First-principles data

We ran DFT (PBEsol) on Ba2CoNi3Si4 (P-4m2) and found that its density is 5.59 g/cm³, its energy above competing phases is 89 meV/atom and its states at Fermi level is 0.65 per eV per atom.

When a V_O⁰ center in As2O7Sn (P2_1) is calculated with r2SCAN meta-GGA, the change of the net moment by a vacancy is 0.00 μB.